Calculated properties

[r2SCAN+rVV10] C13H14BrNO (P-1, no. 2): distance to the next valence band = 0.07 eV
[r2SCAN] MgS (Pmmn): distance to the next valence band = 0.00 eV
[r2SCAN+rVV10] C6H9N15O4 (P-1): distance to the next valence band = 0.27 eV
[r2SCAN] NaAlOS (Pmc2_1, no. 26): distance to the next valence band = 0.00 eV
[r2SCAN] lanthanum palladium oxide (La2PdO4) (P4/ncc, no. 130): distance to the next valence band = 0.00 eV
[r2SCAN] magnesium mercury cadmium sulfide (Mg2HgCdS4) (I-42m, no. 121): distance to the next valence band = 0.00 eV
[r2SCAN] strontium bismuth niobium oxide (Sr2BiNbO6) (P4mm, no. 99): distance to the next valence band = 1.92 eV
[r2SCAN] cesium sodium nickel hydride (CsNaNiH6) (P312, no. 149): distance to the next valence band = 0.00 eV
[r2SCAN] barium yttrium tantalate (Ba2YTaO6) (I4/m, no. 87): distance to the next valence band = 0.00 eV
[r2SCAN+rVV10] Ca2AsP (P3m1, no. 156): distance to the next valence band = 0.00 eV
[r2SCAN] K2PdH6 (Fm-3m): distance to the next valence band = 0.00 eV
[r2SCAN] BaPd(SeO3)2 (C2/c, no. 15): distance to the next valence band = 0.00 eV
[r2SCAN] La3Si2O8F (C2/c, no. 15): distance to the next valence band = 0.00 eV
[r2SCAN] zircon-type lutetium phosphate: distance to the next valence band = 0.00 eV
[r2SCAN+rVV10] orthorhombic antimony selenide (Pnma, no. 62): distance to the next valence band = 0.04 eV
[r2SCAN] Na2La(CO3)(PO4) (P2_1/m, no. 11): distance to the next valence band = 0.00 eV